Computed values

With DFT (r2SCAN), we obtain for interstitial Si at the C core of the basal 90° Shockley partial in SiC (space group P63mc) (4H polytype, Burgers vector 1/3⟨1-100⟩, line along ⟨11-20⟩, glide plane (0001), core structure: glide set, with the single-period reconstruction, one defect per 12.3 Å of line) (remark: this method missed its lab check in Si; may include the metastable core's own relaxation) a segregation energy to the dislocation with E$_{F}$ at VBM + 0.51 eV, sign chosen so that positive means attraction of 5.40 eV and a segregation energy to the dislocation with E$_{F}$ at VBM + 2.07 eV, sign chosen so that positive means attraction of 7.52 eV. With dielectric-dependent r2SCAN hybrid on r2SCAN geometries, we obtain for Cu_i at the 90° P-core Shockley partial in InP (space group F$\bar{4}$3m) (Burgers vector 1/6⟨112⟩, line along ⟨110⟩, glide plane (111), core structure: glide set, with the double-period reconstruction, one defect per 16.7 Å of line) (remark: the same calculation in r2SCAN missed its lab check in Si; includes the potential of a charged line, which depends on the cell) a binding energy to the dislocation (positive = attractive) for a mid-gap Fermi level, charge state -1 at the core and +1 in the bulk of 0.48 eV. Calculations on Si-site Mo impurity at the 30-degree Shockley partial dislocation in Si (space group Fd$\bar{3}$m) (Burgers vector 1/6⟨112⟩, line along ⟨110⟩, glide plane (111), core structure: glide set, with its core atoms paired along the line, one defect per 15.4 Å of line) with DFT (r2SCAN) (remark: this method missed its lab check) yield a segregation energy to the dislocation with E$_{F}$ at VBM + 0.14 eV, sign chosen so that positive means attraction of 0.55 eV and a segregation energy to the dislocation with E$_{F}$ at VBM + 0.73 eV, sign chosen so that positive means attraction of 0.70 eV. Calculations on Ni replacing Ga at the As-core Frank partial of vacancy type in GaAs (space group F$\bar{4}$3m) (1/3⟨111⟩ partial dislocation, line along ⟨110⟩, fault in the (111) plane, core configuration of lowest energy found, periodic images of the defect 16.0 Å apart along the line) with HSE06 on r2SCAN geometries (remark: the same calculation in r2SCAN missed its lab check in Si) yield a dislocation binding energy of the defect with charge 0, positive if attractive of 0.97 eV. Calculations on Cu substituting for Al at the Al core of a 90° Shockley partial in AlAs (space group F$\bar{4}$3m) (Burgers vector 1/6⟨112⟩, line along ⟨110⟩, glide plane (111), core structure: glide set, with the double-period reconstruction, one defect per 16.1 Å of line) with HSE06 on r2SCAN geometries (remark: the same calculation in r2SCAN missed its lab check in Si; includes the potential of a charged line, which depends on the cell) yield a segregation energy to the dislocation with E$_{F}$ at VBM + 0.94 eV, sign chosen so that positive means attraction of 2.23 eV and a segregation energy to the dislocation with E$_{F}$ at VBM + 1.68 eV, sign chosen so that positive means attraction of 0.39 eV. Calculations on Fe_Al at a perfect a-type screw dislocation in the basal plane in AlN (space group P6$_{3}$mc) (Burgers vector 1/3⟨11-20⟩, line along ⟨11-20⟩, core structure: shuffle set, in the middle of a six-membered ring, one defect per 12.4 Å of line) with HSE06 on r2SCAN geometries (remark: the same calculation in r2SCAN missed its lab check in Si) yield a segregation energy to the dislocation with E$_{F}$ at VBM + 0.27 eV, sign chosen so that positive means attraction of 1.01 eV and a segregation energy to the dislocation with E$_{F}$ at VBM + 5.28 eV, sign chosen so that positive means attraction of 1.33 eV. Calculations on Li on Ga's site at the threading screw (c-type) dislocation in GaN (space group P63mc) (Burgers vector [0001], line along [0001], lowest core structure found, one defect per 10.4 Å of line) with DFT (r2SCAN) (remark: this method missed its lab check in Si) yield a binding energy to the dislocation (positive = attractive) for a mid-gap Fermi level, charge state +1 at the core and -2 in the bulk of 3.17 eV, a dislocation binding energy of the defect with charge +1, positive if attractive of 5.78 eV, a dislocation binding energy of the defect with charge 0, positive if attractive of 4.23 eV, a dislocation binding energy of the defect with charge -1, positive if attractive of 2.47 eV and a dislocation binding energy of the defect with charge -2, positive if attractive of 1.43 eV.